DFT results

## GeS2 in P42/nmc
HSEsol results
theoretical band gap: 2.23 eV
lab value: GeS2 (phase not stated): band gap 3.4 eV